DFT results

Compound, Space group, Functional, Closest Te–Br contact distance [Å], Closest Te–I contact distance [Å], Closest Tl–Br contact distance [Å]
Tl2TeI2Br4, I4/m, r2SCAN+rVV10, 2.71, 2.94, 3.48